DFT results

Task: estimate the PBE+D3 result for cubic PbCdLi₂ in Fm3̄m, no. 225.
Answer: calculated bandgap energy 0.00 eV

Task: estimate the DFT (r2SCAN) result for orthorhombic NiCoMn₂ in Pmmm, no. 47 (+2.25% biaxial strain in the (100) plane).
Answer: calculated bandgap energy 0.00 eV

Task: estimate the WC result for orthorhombic Co₂Pd in Immm, no. 71.
Answer: calculated bandgap energy 0.00 eV

Task: estimate the HSE06@PBE result for orthorhombic PbGeO₄ in Pmn2₁, no. 31 (remark: doubtful: the step to a band edge, which was taken from another method's bands, may not hold here).
Answer: calculated bandgap energy 0.00 eV